According to HSE06, SrNiF₄ (Cmcm, orthorhombic) (on the lattice of SrHgF4) has a calculated E_gap of 5.44 eV.

At the PET-MAD-S 1.6+D3(BJ) (machine-learned potential) level, C₁₀H₆N₄O₄ (Fmmm, orthorhombic) (at 1 GPa) (remark: without LO-TO splitting) shows a highest-frequency Γ mode without LO–TO splitting of 3195 cm^-1.